First-principles data

| compound | symmetry | system | theory | remark | result |
|---|---|---|---|---|---|
| bare (111)-oriented copper surface | - | ordered monolayer of the alcohol C4H10O (R-OH → RO* + ½ H2, R = butyl), 5.21 molecules per nm², 2 per cell | rev-vdW-DF2 | - | no. of gauche bonds in tails 0 per cell; average number of molecule–surface bonds 3 per molecule; average O–Cu bond length (molecule–surface) 2.06 Å |
| reaction HfI* + H* → Hf* + HI* on Si-terminated HfSi(210) (axes b < c < a) | - | - | harmonic transition-state theory on RPBE//rev-vdW-DF2 | only an estimate, as no saddle converged | log10 of the forward rate coefficient in s⁻¹ per surface site at 200 °C, for unit coverages of the reactants -15.6; log10 of the forward rate coefficient in s⁻¹ per surface site at 300 °C, for unit coverages of the reactants -10.5; log10 of the forward rate coefficient in s⁻¹ per surface site at 400 °C, for unit coverages of the reactants -7.0; log10 of the reverse rate constant in s⁻¹ at 300 °C, per site at unit coverages 8.4 |
| surface reaction CH3CH2OH(ad) → CH3CH2O(ad) + H(ad) on ethylbenzene-modified Ru(0001) (1.3 molecules nm⁻²) | - | 1.59 nm² cell, PhEt: ethylbenzene | optB88-vdW//rev-vdW-DF2 | the same calculation in rev-vdW-DF2 missed its lab check on clean surfaces' barriers; any barrier to entering the layer is left out | transition-state energy relative to the gas-phase reactant -0.04 eV |
| B19 MoIr | Pmma | r2SCAN structure, axes b < a < c | r2SCAN+SOC + Boltzmann transport with a constant mean free path | the same calculation in r2SCAN missed its lab check | 1/(e·abs(mean R_H)) at 295 K 4.69 ×10²² cm⁻³; Hall mobility per nanometre of carrier mean free path (T = 295 K) 1.81 cm²/(V s) |
| solid Ru(C11H18)(cod) (C11H18 has SMILES C=C(CC(C)=C([CH2-])C)[C-](C)C) | - | molecular crystal, space group P21/c, 4 formula units per primitive cell | r2SCAN+rVV10//rev-vdW-DF2 | the same calculation in rev-vdW-DF2 missed its lab check on differences between like compounds | sublimation energy at 0 K without ZPE 131.9 kJ mol⁻¹; sublimation enthalpy at 298 K, estimated as the static lattice energy magnitude minus 2RT 127.0 kJ mol⁻¹ |
| NiAl(110) / SiO2(0001) α-quartz (O-terminated) coincidence interface containing interstitial F | - | one solute atom per 1.74 nm², matched at 15:8 surface cells, rotated by 30°, SiO2 strained by 2.9% and 0.8% | PBEsol | not checked against measurements; an idealized interface, with no sites tried inside the SiO2; the partner has distorted | ground-state-site segregation energy from an interstitial site in bulk NiAl (negative if energetically favourable) -3.86 eV |
| asymmetric Σ51 (1 -4 0)/(-10 -2 7) grain boundary (48.9°) in bcc Mo with an interstitial O atom | - | site ranked 63 of 121 from the most stable by a learned potential, 0.81 solute atoms per nm² | r2SCAN + Landauer transport | this method missed its lab check on pure metals' clean boundaries | impurity-induced excess boundary resistance (resistance × area) 0.028 fΩ m²; areal resistance 1.05 fΩ m²; average electron reflection coefficient, incident from the (1 -4 0) grain 57.0 %; average electron reflection coefficient, incident from the (-10 -2 7) grain 54.9 %; areal Landauer conductance 0.5342 ×10¹⁵ S/m² |
| dissociative attachment process e + RuF3 → F⁻ + RuF2 in the gas phase | - | - | PBE0-D3(BJ)//ωB97X-D3(BJ) | not checked against measurements | thermodynamic threshold energy at 0 K -0.05 eV |
| orthorhombic nickel monosilicide | Pnma | Mn_Ni defect, rich limits set by the pure elements or spontaneous vacancies, ignoring other compounds | PBEsol on r2SCAN geometries | not checked against measurements | Mn impurity formation energy in the Ni-rich limit, referenced to bulk Mn 0.50 eV; Mn impurity formation energy in the Si-rich limit, referenced to bulk Mn -0.68 eV |
| the gas-phase reaction Al(C2H5)I2 → AlHI2 + C2H4 | - | - | transition-state theory on CCSD(T)//PBE0-D3(BJ) with Lindemann falloff | the same calculation in ωB97M-V missed its lab check on main-group rates | log10 of the first-order rate constant in s⁻¹ at 300 °C under 100 Pa of N2 -1.3 |
| a-SiO2 slab with 4.1 surface OH per nm² | - | reaction [C4H7O2]* + Ru(tmm)(CO)3 → [C4H7O2]Ru(tmm)(CO)2* + CO (Ru(tmm)(CO)3 = tricarbonyl(trimethylenemethane)ruthenium) at a full inhibitor layer of butanoic acid (bound by nPrCOOH + OH* → C4H7O2* + H2O; 3.4 per nm²), less one molecule per cell,, 1.45 nm² cell, gas at 10 Pa | transition-state theory on ωB97M-V//r2SCAN+rVV10 | not checked against measurements; an unconfirmed saddle; one patch of a glass that a learned potential made; the separated products may be too high; the slab has a lower form; with estimated vibrations | log10 of the net turnover frequency in s⁻¹ at 150 °C, neglecting competing reactions -13.6; log10 of the net turnover frequency in s⁻¹ at 250 °C, neglecting competing reactions -11.3; log10 of the net turnover frequency in s⁻¹ at 350 °C, neglecting competing reactions -9.7 |
| Si3N4 on Si(001) | - | interstitial H (charge +1; 1.5 Å into the amorphous Si3N4 from the interface; nearest its centre are H at 0.0 Å, N at 1.0 Å and Si at 2.3 Å) in a stack | PBEsol on HSE06 geometries | atoms' shifts narrowly missed their lab check; one small model of the interface | defect-induced initial-state N 1s binding-energy shift for one atom 2.8 Å from the defect center (higher-valued of 2 site types at that distance) 0.51 eV; initial-state N 1s core-level shift (CLS) in binding energy due to the defect for a single atom at 2.9 Å from its centre (lower in value of 2 inequivalent sites there) 0.50 eV; defect-induced initial-state N 1s binding-energy shift for one atom 2.9 Å from the defect center (higher-valued of 2 site types at that distance) 0.77 eV; initial-state N 1s binding energy shift due to the defect, for a single atom 3.1 Å from the defect centre 0.36 eV; initial-state Si 2p binding energy shift due to the defect, for a single atom 3.1 Å from the defect centre 0.35 eV; average initial-state Si 2p BE shift due to the defect for 2 atoms 3.3 Å from its center 0.41 eV |